- H_i near the pseudomorphic Si0.5Ge0.5/Si(001) interface, interface 1, 6.8 Å deep in Si, 2 bonded Si neighbours when charged +1, 1 when charged -1: hybrid DFT (HSE06) (remark: one site in one model; shallow levels aren't counted) equilibrium charge state with EF = E_VBM of Si0.5Ge0.5 1 e, equilibrium charge state with EF at the conduction band edge of Si0.5Ge0.5 -1 e